HSE06 hybrid DFT run on C on an inner site of N in free-standing monolayer WSi2N4 (remark: depends on the cell's size; not checked against measurements) finished: formation energy when neutral (from graphite and N2 gas) = 3.02 eV
DFT (PBEsol) run on hydroxylated m-HfO2(-111) (2.3 terminal OH and 2.3 μ-OH per nm²), band of the C-C stretch of CH3 bonded to C (2 modes per cell) at the reacting site after the step O-H* + GaEt3 → O-GaEt2* + C2H6, 1.3 nm² cell (remark: not checked against measurements; the product may have lower forms) finished: IIR per cell (E ⊥ surface) = 0.3 km/mol
HSEsol run on β-Ga2O3 (space group C2/m), Ca on Ga's site next to Ge on Ga's site, in its lowest form at each charge (remark: the supercell may bias an open shell's anisotropy; not checked against measurements) finished: slope of defect formation energy vs. (001) biaxial tensile strain, charge state +1, Fermi level at VBM = -182 meV/%, ∂E_form/∂ε for [100] uniaxial loading with free lateral relaxation, tensile strain positive, charge +1, Fermi energy at the VBM = -30 meV/%
binary-encounter-Bethe (BEB) theory on G0W0 levels//ωB97X-D3(BJ) run on gaseous MoOCl(OH), name: chloro(hydroxo)oxomolybdenum (remark: not checked against measurements) finished: maximum of the total ionization cross section σ_ion(E) for electron collisions = 11.8 Å², incident electron energy at maximum ionization cross section = 80 eV
r2SCAN meta-GGA run on indium zinc oxide (amorphous, 1 In per 3 Zn), Zn atom (bonded to 3 O and 1 H; to 4 O without the defect; 1.66 Å from the defect) at an O vacancy with one H 3.4 Å away (charge -1; as H on metal; the missing O was bonded to 4 Zn; the metals nearest to the vacant site are In at 1.8 Å, Zn at 1.9 Å, Zn at 1.9 Å, Zn at 2.7 Å and Zn at 3.1 Å) (remark: not checked against measurements; a learned potential made the glass; it may ionize in a larger cell; metals trap two of the electrons, and in HSE06 such forms are almost never as stable as charge +1; without the cell's charged background, about 0.2 eV higher per unit of positive charge; with the core hole its sign may differ) finished: initial-state Zn 1s binding energy relative to the average for zinc in the defect-free film = 0.41 eV, defect-induced initial-state shift in the Zn 1s binding energy of the same atom = 0.58 eV
r2SCAN ΔSCF on r2SCAN+rVV10 geometries run on β-Si3N4 (0001) with surface densities of 6.0 nm⁻² for OH and 6.0 nm⁻² for NH, surface O atom (bonded to Si, and to Zn of the adsorbate; accepting an H bond from N; level with the adsorbate-free surface's top heavy atom) beside the adsorbed product of the step O-H* + ZnEt2 → O-ZnEt* + C2H6, coverage 0.67 per nm² (remark: its lab check passed, but had no case like this; the surface is metastable, as it has a lower form; the product may have lower forms) finished: binding energy Eb of the oxygen 1s level with respect to the vacuum level of the surface without adsorbates (calibrated to one measured line) = 536.40 eV
optB88-vdW//rev-vdW-DF2 run on CH3CH(CH3)OH on Cp-precovered Ir(111) (1.9 Cp/nm²), 1.61 nm² cell (remark: the same calculation in rev-vdW-DF2 missed its lab check on clean surfaces; the layer has a lower arrangement that the search missed) finished: ΔE_ads (negative for stable adsorption) = -0.77 eV
transition-state theory with Eckart tunneling on CCSD(T)//ωB97X-D3(BJ) run on bimolecular gas-phase exchange ScCl3 + SiF4 → ScCl2F + SiClF3 (remark: not checked against measurements; part of the path wasn't followed, so the barrier may be higher; its basis overbinds saddles with such heavy atoms, so the barrier is probably too low) finished: common logarithm of the high-pressure limiting rate coefficient in cm³ molecule⁻¹ s⁻¹ at 100 °C = -16.2, common logarithm of the high-pressure limiting rate coefficient in cm³ molecule⁻¹ s⁻¹ at 200 °C = -15.7, common logarithm of the high-pressure limiting rate coefficient in cm³ molecule⁻¹ s⁻¹ at 300 °C = -15.4, common logarithm of the high-pressure limiting rate coefficient in cm³ molecule⁻¹ s⁻¹ at 400 °C = -15.2
RPBE on r2SCAN geometries run on interstitial Sn in amorphous Cu50Zr50, relaxed from the largest voids, mean over sites (remark: not checked against measurements; a learned potential made the glass) finished: dissolution energy relative to bulk Sn = -0.39 eV
r2SCAN meta-GGA run on HfZrO4 (space group Pc, monoclinic), (O_i–O_i) defect complex, polar orthorhombic phase, Hf and Zr in alternate (001) planes, charge +2, at a 3-fold site of O, C1 symmetry, atom: the O with the 3rd shortest nearest-neighbour distance of the defect's 3, with 1 O, 2 Hf and 1 Zr as neighbours (remark: the structure may be metastable in r2SCAN) finished: Einstein frequency along the stiffest axis (all other atoms fixed) = 694 cm-1, middle principal Einstein frequency of the atom with the rest of the lattice held fixed = 578 cm-1, lowest principal Einstein frequency of the atom with the rest of the lattice held fixed = 358 cm-1
r2SCAN+rVV10//rev-vdW-DF2 run on formation of CH3* and SiBr2* from SiBr2CH3* on (10-11)-oriented hexagonal MoSi2 with a terminating Si layer (remark: not checked against measurements) finished: reaction energy at infinite separation of the adsorbed species = -0.49 eV
r2SCAN meta-GGA run on bixbyite In2O3 (space group Ia-3, cubic), (N_O–Ge_In) defect complex, charge +3, C1 symmetry, local vibrational mode: the highest of 2, mainly a stretch of O-N (remark: its lab check passed, but had no case like this) finished: harmonic frequency ω = 1084 cm-1, ν̃_harm (¹⁴N → ¹⁵N at the defect's N) = 1066 cm-1, harmonic wavenumber after ¹⁶O → ¹⁸O isotopic substitution of one oxygen atom 1.36 Å from the defect's nitrogen = 1055 cm-1
r2SCAN on HSE06 geometries run on hexagonal La2O3, (Al_La–Al_La) defect complex, charge +1, spin 1/2, about C1 symmetry, nucleus: Al with 4 O at 1.77 to 1.85 Å and 1 Al at 2.65 Å, part of the defect, 3.35 Å from the atom with the most spin (remark: the isotropic part lacks core polarization) finished: isotropic component of the aluminum-27 hyperfine interaction = -2.07 MHz, b(²⁷Al) = (A∥ − A_iso)/2 = 0.50 MHz
r2SCAN+rVV10 run on O-covered ZrN(100) at a coverage of 1.2 O atoms/nm², starting from the clean surface, reaction H2O(g) → O(surface) + H2(g), 0.84 nm² cell (remark: not checked against measurements; a rebuilt layer, which a real surface needn't reach) finished: integral reaction energy at this coverage, averaged from zero coverage = -1.15 eV
LC-ωPBE-D3(BJ)/SMD//B3LYP-D4 run on bond-breaking attack by aqueous HF, with H3O⁺ present, on the Ti–O bond of the Ti-silicate model cluster Ti(OH)3–OSi(OH)3, 3 further explicit waters, etchant at 1 mol/L, its parts already together, a path on which the metal first binds the new group (remark: this method missed its lab check; the metal has fewer neighbors than in many solids, so may react far more easily than its film; the metal may hold too few waters; ωB97M-V's barriers on metals are below measured ones; forms with a further bridge, which can be much lower, were left out) finished: Gibbs free energy of activation ΔG‡ at 25 °C for the greatest climb from the reactants or any previously reached minimum = 30.5 kJ mol⁻¹, log10 of the Eyring rate constant per bond (s⁻¹) at 25 °C and 1 M preassociated etchant = 7.4
transition-state theory with Eckart tunneling on CCSD(T)//ωB97X-D3(BJ) run on gas-phase reaction SnCl2F2 + HF → SnClF3 + HCl (remark: the same calculation in ωB97M-V missed its lab check on rates; its basis overbinds saddles with such heavy atoms, so the barrier is probably too low) finished: common logarithm of the high-pressure limiting rate coefficient in cm³ molecule⁻¹ s⁻¹ at 100 °C = -21.6, common logarithm of the high-pressure limiting rate coefficient in cm³ molecule⁻¹ s⁻¹ at 200 °C = -19.8, common logarithm of the high-pressure limiting rate coefficient in cm³ molecule⁻¹ s⁻¹ at 300 °C = -18.6, common logarithm of the high-pressure limiting rate coefficient in cm³ molecule⁻¹ s⁻¹ at 400 °C = -17.7
RPBE run on diffusion of the pair of substitutional Si and a vacancy on Ta sites along the (10-12) twin boundary in WC-type TaN (remark: not checked against measurements; not relaxed in its magnetic state) finished: segregation energy referenced to the identical defect in bulk TaN (negative values favor segregation) = -1.30 eV
r2SCAN meta-GGA run on MoP (space group P-6m2), free-standing 3.02 nm thick (0001) film, 19 atomic layers, both faces Mo-terminated, with 5.5 F atoms/nm² adsorbed in an ordered layer on the top face (remark: not checked against measurements) finished: energy of adsorption per fluorine atom from 1/2 F2, negative when bound, neglecting zero-point vibrations = -4.25 eV
LAK on r2SCAN geometries run on amorphous In-Ga-Zn oxide (In:Ga:Zn = 5:1:3), Zn atom (bonded to 5 O; to 4 O without the defect; 2.98 Å from the defect) at an O vacancy with one H 3.7 Å away (charge +1; as H on metal; the missing O was bonded to 3 In and 1 Zn; the metals nearest to the vacant site are Zn at 1.6 Å, In at 2.1 Å, In at 2.6 Å, Zn at 3.0 Å and In at 3.0 Å) (remark: such values missed their lab check; a learned potential made the glass) finished: ⁶⁷Zn quadrupole coupling C_Q (eQV_zz/h) = 16.9 MHz
LAK on r2SCAN geometries run on amorphous Ga-Zn oxide (Ga:Zn = 1:5), H atom (neighbours Zn at 1.61 Å (which has 4 O), Zn at 1.62 Å (3 O); nearest O at 2.58 and 2.71 Å) at interstitial H (charge -1; as H on metal; nearest metals Zn at 1.6 Å, Zn at 1.6 Å, Zn at 2.8 Å, Zn at 2.9 Å and Zn at 3.2 Å) (remark: such values missed their lab check, which had only other elements; a learned potential made the glass; usually not the lowest form at this charge; includes a lasting rearrangement of the glass) finished: ²H quadrupole coupling constant C_Q = 0.097 MHz, electric-field-gradient (EFG) asymmetry η = 0.19
r2SCAN meta-GGA run on gallium zinc oxide (amorphous, 5 Ga per 1 Zn), Ga atom (with a share of the trapped electrons; neighbours O at 1.86, 1.89 and 1.91 Å; nearest metal Ga at 2.40 Å; 1.43 Å from the defect) at an O vacancy with one H 2.2 Å away (charge -1; as H on metal; the missing O was bonded to 2 Ga and 1 Zn; the metals nearest to the vacant site are Ga at 1.4 Å, Ga at 1.6 Å, Zn at 2.4 Å, Ga at 2.7 Å and Zn at 3.1 Å) (remark: not checked against measurements; a learned potential made the glass; metals trap two of the electrons; without the cell's charged background, about 0.2 eV higher per unit of positive charge; with the core hole its sign may differ) finished: initial-state Ga 1s binding energy relative to the average for gallium in the defect-free film = -0.16 eV, defect-induced initial-state shift in the Ga 1s binding energy of the same atom = 0.03 eV
r2SCAN meta-GGA run on H-substituted ZnO (P63mc, O-site dopant fraction 1.39%, dopant density 5.9×10²⁰ cm⁻³), periodic array of neutral dopants, at the undoped r2SCAN lattice, no spin-orbit coupling (remark: not checked against measurements) finished: Fermi level position above the CBM = 0.776 eV
HSE06 on r2SCAN geometries run on amorphous 1:4:1 indium-gallium-zinc oxide, O atom (bonded to 1 In and 2 Ga; 3.49 Å from the defect) (the higher in coupling of 2 such) at interstitial H (charge -1; as a hydroxyl; nearest metals Ga at 2.3 Å, Ga at 2.5 Å, Ga at 2.5 Å, Ga at 2.9 Å and In at 3.3 Å) (remark: such values missed their lab check; a learned potential made the glass; metals trap two of the electrons, and in HSE06 such forms are almost never as stable as charge +1; includes a lasting rearrangement of the glass) finished: oxygen-17 quadrupolar coupling C_Q = 5.46 MHz
r2SCAN+rVV10 run on single Mn adatom at a triangular-microfacet step edge (B step) on the (111) face of Ag finished: nearest-neighbor Ag distance at the step foot = 2.68 Å, adatom Bader charge at the step's foot = 0.65 e, magnitude of the Hirshfeld spin moment at the step's foot = 4.83 μB
HSE06 hybrid DFT run on As vacancy in the interfacial region between HfO2 and the Ga-terminated GaAs(001) substrate, 4.7 Å into the GaAs from interface 1, the upper cation-terminated (001) face of GaAs against HfO2, at a site bonded to 4 Ga (remark: one site in one model) finished: total spin moment in charge state 0 = 1 μB, minimum gallium–gallium separation across the vacancy in the 0 charge state = 2.82 Å, highest Hirshfeld atomic spin density, on Ga, q = 0 = 0.35 μB
HSE06 hybrid DFT run on an O vacancy with added Cl near the interface of monoclinic HfO2(001) on amorphous SiO2, 0.2 Å into the monoclinic HfO2 from interface 1 (remark: one site in one model; the defect moves or rebonds away from this site; its depth differs with its charge) finished: total spin moment in charge state -1 = 0.00 μB, nearest-neighbour distance of the Cl atom (Cl–Si), q = -1 = 2.094 Å, IAO-based partial atomic charge on Cl at total charge -1 = -0.20 e
DFT (PBEsol) run on anatase TiO2 co-doped with 2 La and 1 W on Ti sites per 8 formula units, lowest arrangement found, stress-free, space group P1, the ideal anatase cell's axes a ≤ b, single domain at 0 K and fixed strain (remark: the same calculation in r2SCAN+rVV10 missed its lab check; the anatase cell is probably only metastable; the anatase cell is partly reconstructed) finished: Tr(ε_static)/3 = 19.6, static relative permittivity along the a axis = 25.8, εb(0) = 16.3
ωB97M-V/C-PCM//B3LYP-D4 run on aqueous reaction SiF3-N(SiH3)2 + F⁻ (Si–N cleavage, SiN_x cluster model), 6 further explicit waters, etchant at 1 mol/L, associative path (remark: this method missed its lab check; ωB97M-V's Si-N barriers are far below those from measured etch rates) finished: Gibbs free energy of activation ΔG‡ at 25 °C for the greatest climb from the reactants or any previously reached minimum = 44.6 kJ mol⁻¹, log₁₀(k_TST/s⁻¹) per bond (25 °C, [etchant] = 1 M) = 5.0
DFT (PBEsol) run on intragranular diffusion of Mn in bulk Rh (remark: the same calculation in r2SCAN missed its lab check) finished: excess energy of Mn on a substitutional site over the most favorable Mn configuration there = 0.00 eV, ΔE(Mn_Rh–V_Rh) vs. the lowest-energy Mn configuration there = 2.03 eV
DD-PBE0 on HSE06 geometries run on 4H-SiC (space group P63mc), Pt on Si's site, 4H polytype, charge -1, spin 3/2, on the hexagonal site of Si, about C3v symmetry, nucleus: Si with 4 C at 1.84 to 1.90 Å, 3.09 Å from the atom with the most spin, mean of 6 alike finished: spin-up minus spin-down electron count in the atom's Voronoi cell = 0.033 electrons
r2SCAN meta-GGA run on Ga3AlP4 (space group P-43m), vanadium (V, which isn't a vacancy) on Al's site, an ordered alloy finished: Bader charge of the V atom in charge state +1 = 1.37 e, Bader charge of the V atom in charge state 0 = 1.31 e, Bader charge of the V atom in charge state -1 = 1.19 e
collision-limit rate theory on ωB97M-V//ωB97X-D3(BJ) run on the gas-phase protolysis In(NH2)2Cl + NH3 → In(NH2)3 + HCl (remark: this method missed its lab check on rates; no saddle was found, and the real rate may be far lower) finished: base-10 logarithm of an upper limit to the limiting high-pressure rate constant k∞ in cm³ molecule⁻¹ s⁻¹ at 100 °C = -25.5, base-10 logarithm of an upper limit to the limiting high-pressure rate constant k∞ in cm³ molecule⁻¹ s⁻¹ at 200 °C = -22.1, base-10 logarithm of an upper limit to the limiting high-pressure rate constant k∞ in cm³ molecule⁻¹ s⁻¹ at 300 °C = -19.8, base-10 logarithm of an upper limit to the limiting high-pressure rate constant k∞ in cm³ molecule⁻¹ s⁻¹ at 400 °C = -18.2